Calculated properties

- Sc2N (space group #186): DFT-HSE06 compression modulus 111 GPa
- Mo5CuAl2 (space group P-4m2): DFT-PBEsol compression modulus 213 GPa
- ScCu2GaO4 (space group #164): PET-OMat-S (machine-learned potential) compression modulus 139 GPa
- La2GaZn2Ge (space group P-6m2): PET-OMat-S (machine-learned potential) compression modulus 62 GPa
- Sr2Ga3Al5 (space group #115): DFT-PBEsol compression modulus 58 GPa
- KCdP (space group #187): DFT-PBEsol compression modulus 34 GPa
- MgWRu2 (space group #123): DFT-PBEsol compression modulus 190 GPa
- KRb3I4Br2Cl2 (space group #1): DFT-HSE06 compression modulus 9 GPa
- NiAs2 (space group C2/c): DFT-PBEsol compression modulus 91 GPa
- V4CrNi (space group #123): DFT-HSE06 compression modulus 229 GPa
- In3BAs3Sb (space group #25): DFT-PBEsol compression modulus 58 GPa
- CdInAsS (space group R3m): PET-OMAD-S (machine-learned potential) compression modulus 56 GPa